DFT results

r²SCAN shifted to the HSE06 gap gives LiSrTa2O6F (Imma) an onset of direct absorption at 1 per μm of 5.66 eV, a computed onset above band gap of 0.38 eV, an onset of direct absorption at 10 per μm of 5.84 eV, a direct absorption at 589 nm of 0.00 per μm and an efficiency of an ideal solar cell 0.5 μm thick by direct absorption of 0.0 %.
r²SCAN shifted to the HSE06 gap predicts that Rb3Sn2(SO4)2Cl3 (C2/m) has an onset of direct absorption at 1 per μm of 4.29 eV, a computed onset above band gap of 0.40 eV, an onset of direct absorption at 10 per μm of 4.67 eV, a direct absorption at 589 nm of 0.00 per μm and an efficiency of an ideal solar cell 0.5 μm thick by direct absorption of 0.0 %.
r²SCAN shifted to the HSE06 gap gives NaDyO2 (I4_1/amd) (remark: 4f levels left out) an onset of direct absorption at 1 per μm of 5.76 eV, a computed onset above band gap of 0.02 eV, an onset of direct absorption at 10 per μm of 6.33 eV, a direct absorption at 589 nm of 0.00 per μm and an efficiency of an ideal solar cell 0.5 μm thick by direct absorption of 0.0 %.
r²SCAN+rVV10 shifted to the HSE06 gap gives CmH2Cl (P-3m1) an onset of direct absorption at 1 per μm of 3.09 eV, a computed onset above band gap of 0.46 eV, an onset of direct absorption at 10 per μm of 3.85 eV, a direct absorption at 589 nm of 0.00 per μm and an efficiency of an ideal solar cell 0.5 μm thick by direct absorption of 3.1 %.